Computed values

formula, symmetry, system, functional, remark, result
V11Pt, Immm, "(001) surface, 18.7 Å film", HSE06, -, density of states within about 0.2 eV of the Fermi level 0.784 states/eV per atom
TbRu2P2, "I4/mmm, No. 139", "(100) surface, 4.0 Å thick film", PBEsol, -, surface energy 2.15 J/m2
La2AlSi, P21/m, "(010) surface, 12.2 Å film", AM05, -, computed band gap 0.00 eV
Sc8As3Te3Se, "R-3m, No. 166", "neutral Te self-interstitial, vs. pure elements, 30 atoms/cell", r2SCAN, -, formation energy -3.56 eV
Te2Se, R3m, "neutral Se-on-Te antisite (3-fold site), 48-atom cell", LDA, -, computed widest gap near the Fermi level 0.319 eV; computed gap between filled and empty levels 0.319 eV
Mg3ZnSi2O8, "P-3m1, No. 164", "Si-site Ga, sublattice concentration 1/6", PBEsol+D3, -, net spin moment of the cell 0.962 μB; largest spin moment on one atom 0.118 μB
RbLi2F3, "Immm, No. 71", "(100) surface, 7.7 Å thick film", r2SCAN, -, electron affinity 0.51 eV
potassium calcium bromide, "R-3, No. 148", "(10-11) surface, 12.5 Å thick film", HSE12, -, electron affinity 1.63 eV
BaRhPtIn2, "P4/nmm, No. 129", "neutral Ba vacancy defect, 30-atom supercell", r2SCAN, -, density of states within about 0.4 eV of the Fermi level 0.456 states/eV per atom
GaSc2N3, "Imm2, No. 44", -, HSE06, -, lattice constant b 10.11 Å; density 4.157 g/cm³; mean distance to the nearest neighbour 2.017 Å; mean distance from Sc to its 4 nearest neighbours 2.094 Å
ScZrRu2, "Fm-3m, No. 225", -, r2SCAN, "doubtful: the average over energy may be far from the value at the Fermi level itself, and can even change the other way", density of states within about 0.4 eV of the Fermi level 0.462 states/eV per atom
tellurobismuthite (bismuth(III) telluride), -, "Te-site Se (6-fold site), sublattice concentration 1/21", r2SCAN+D3(BJ), -, lattice constant a 4.380 Å; lattice constant c 31.32 Å; mean distance from the doped site to its 6 nearest neighbours 3.158 Å; change in volume per atom -0.838 %
RuCuSn4, "Fmmm, No. 69", "Sn-site Pb, sublattice concentration 1/16", HSE06, -, density of states within about 0.4 eV of the Fermi level 0.313 states/eV per atom
ZrW2MoN2, "P4mm, No. 99", "(110) surface, 8.5 Å thick film", optPBE-vdW, doubtful: it includes the strain energy of another functional's geometry, surface energy 1.86 J/m2
CdAl4As4Se, "R3m, No. 160", -, N12-SX, -, computed band gap 2.36 eV
MgTi2C, R3m, "(11-20) surface, 4.6 Å film", PBEsol, -, density of states within about 0.2 eV of the Fermi level 1.053 states/eV per atom